compound; space group; system; functional; remark; formation energy [eV/atom]
Nb3P2; P4/mbm; -; r2SCAN+SOC; -; -0.8
Cd3S2Te; Cc; -; DFT (LDA); doubtful: it includes the strain energy of another functional's geometry; -0.5
KIrSe2; R-3m; -; DFT (LDA); -; -0.7
Ta2MoOs; Fm-3m; -; DFT-HSE06; -; -0.6
Rh2AgCu3; P4/mmm; -; PET-OMat-S (machine-learned potential); -; 0.1
Sn3Se2Te; P-3m1; initial structure: P3m1; RPA@r2SCAN; -; -0.4
Cu2PbGeS2Se2; C2; -; DFT-r2SCAN; -; -0.4
CaAlBr6; Fm-3m; -; rSCAN; doubtful: it includes the strain energy of another functional's geometry; -1.4